Simulation summary

## Li$_{2}$CdPbO$_{4}$ [I$\bar{4}$2m]
r²SCAN results
remark: doubtful
hole eff. mass (directional harmonic avg.): 2.627 m₀

## BaTlO$_{6}$I [P312]
r2SCAN+rVV10 results
remark: doubtful
hole eff. mass (directional harmonic avg.): 5.474 m₀

## CaCdV2O7 [C2]
r²SCAN results
remark: doubtful
hole eff. mass (directional harmonic avg.): 3.289 m₀

## ordered Cd$_{0.6}$Mg$_{0.4}$S$_{0.2}$Se$_{0.8}$ [R3m]
PBEsol results
hole eff. mass (directional harmonic avg.): 0.325 m₀